Simulation summary

1. Ni3Pb in P63/mmc: r2SCAN meta-GGA ρ 11.93 g/cc, average nearest-neighbor distance 2.545 Å, lattice parameter a 5.380 Å, lattice constant c 4.255 Å, average of the 10 shortest interatomic distances from the Ni site 2.606 Å
2. rock-salt AlN, +2.4% biaxial strain in the (001) plane: PET-OMat-S (machine-learned potential) E$_{strained}$ − E$_{unstrained}$ 11.71 meV per atom, average in-plane stress (tensile positive) 9.025 GPa
3. SrNa6F8 in R-3: HSE06+BSE electron–hole binding energy of the lowest direct excitonic state 1.586 eV, energy of the first bright exciton 6.116 eV, refractive index at 589 nm including excitonic effects 1.432
4. Ag$_3$AlGa$_2$O$_6$ (silver aluminum gallium oxide) in C2/m, +1% uniaxial strain along [001]: DFT (PBEsol) E$_{strained}$ − E$_{unstrained}$ 0.645 meV per atom, uniaxial stress σ (positive in tension) 1.806 GPa
5. ZrV$_2$C$_2$ (zirconium vanadium carbide) in Immm: r2SCAN meta-GGA calculated band gap 0.00 eV
6. K$_2$SeI$_4$ in I4/mmm: optB88-vdW lowest ω$_{opt}$(Γ) (< 0 if imaginary) 35.66 1/cm
7. ZrV$_2$S$_4$Se$_2$ in P-3m1, -1.5% biaxial strain in the (0001) plane: r²SCAN+rVV10 (remark: without LO-TO splitting) highest Γ-point phonon frequency 393 1/cm
8. Ag3AuSn in Cm: r2SCAN meta-GGA formation enthalpy -0.02 eV atom⁻¹
9. WPt2 in Immm: WC near-Fermi-level density of states (DOS, window half-width ≈ 0.2 eV) 0.556 states/eV per atom, average band velocity magnitude at E$_F$ 5.622 10⁵ m/s
10. CsSbTeO$_6$ in P312: r2SCAN meta-GGA formation enthalpy -1.49 eV atom⁻¹
11. CsMgAgS2 in Cmme, +3% biaxial strain in the (010) plane: r2SCAN meta-GGA lowest ω$_{opt}$(Γ) (< 0 if imaginary) 28.55 1/cm
12. tetragonal InGaAl2Sb4 in P-4m2: r2SCAN meta-GGA polycrystalline shear wave velocity 2.463 km/s, Θ$_D$ (elastic) 260.1 K